Within LAK on r²SCAN geometries, an O atom (bonded to 2 In and 1 Ga; 3.74 Å from the defect) at interstitial H (charge -1; as H on metal; nearest metals Ga at 1.6 Å, In at 2.1 Å, In at 2.7 Å, Zn at 3.3 Å and In at 3.4 Å) in amorphous InGaZnO4 (remark: such values missed their lab check; a learned potential made the glass; usually not the lowest form at this charge) is found to have a C_Q (e²qQ/h) of ¹⁷O of 5.28 MHz.